{"compound": "TaW2Co2", "space_group": "I4/mmm", "method": "MACE-MPA-0 (machine-learned potential)", "heat of formation [eV atom⁻¹]": 0.1}
{"compound": "Sr2LaTaAs4", "space_group": "C2/m", "system": "-0.5% uniaxial strain along [010]", "method": "PBE", "largest Sr–ligand distance in the first coordination shell [Å]": 3.236, "mean transverse normal strain [%]": 0.140}
{"compound": "cubic perovskite barium metatitanate", "system": "+2% uniaxial strain along [111]", "method": "r2SCAN", "conduction-band effective mass [m0]": 0.63, "experiment": "BaTiO3 (P4mm): electron mass 6.5 m_e (n-type)"}
{"compound": "InGa4Al3Sb8", "space_group": "R3m", "system": "-1.2% biaxial strain in the (10-10) plane", "method": "PBEsol", "strain energy per atom [meV atom⁻¹]": 2.849, "half-trace of the in-plane stress tensor (compression negative) [GPa]": -1.237}
{"compound": "Y2LuScO6", "space_group": "P3m1", "system": "P3m1 order with 30% unlike pairs", "method": "PBE", "heat of formation [eV atom⁻¹]": -3.5}
{"compound": "ZnSiN2", "space_group": "P-6m2", "method": "PBE+D3(BJ)", "minimum optical phonon frequency ω_min at the Γ point (imaginary modes negative) [cm⁻¹]": -223.5}
{"compound": "Sc2InN3", "space_group": "P-3m1", "method": "LDA", "atomic volume [Å3/atom]": 11}
{"compound": "CrAu4", "space_group": "I4/m", "system": "spins alternating (101) planes", "method": "PBE", "atomic volume [Å3/atom]": 17}